Calculations on CeCuGa (Pnma) with r²SCAN yield a formation energy from the elements of -0.47 eV per atom.
Calculations on orthorhombic Co₅Y₂B₄ (Fmmm, No. 69) with r²SCAN yield a formation energy from the elements of -0.45 eV per atom.